DFT results

- Ga2Sn4BiAs (space group Aem2), +2.4% biaxial strain in the (001) plane: r2SCAN meta-GGA volume 32.2 Å^3/atom
- Zr3GeO8 (space group I-42m), +1.6% uniaxial strain along [001]: HSE06 hybrid DFT calculated direct band gap 6.017 eV, E(ε) − E(0) 2.311 meV atom⁻¹, uniaxial normal stress (compression negative) 4.455 GPa